[HSE06 on r2SCAN geometries] S-doped In₂O₃ (Ia-3, 9.5×10²⁰ cm⁻³, 2.08% of O sites substituted), periodic array of neutral dopants, at the undoped r2SCAN lattice, no spin-orbit coupling (remark: not checked against measurements): computed mean energy of the S p level in the gap (above the valence band edge) = 0.52 eV, computed bottom of the S p level in the gap (above the valence band edge) = 0.51 eV, computed top of the S p level in the gap (above the valence band edge) = 0.54 eV, filling of the S p level in the gap = 100 %, share on S of the S p level in the gap = 29 %